First-principles data

Calculations on Rh_Zr substitutional defect in amorphous Cu₅₀Zr₅₀ (mean value over the sites sampled) with PBEsol on r²SCAN geometries (remark: not checked against measurements; a learned potential made the glass; only 1 site gave a value) yield an energy of substitution with Rh and Zr chemical potentials taken from the bulk elements of -0.48 eV.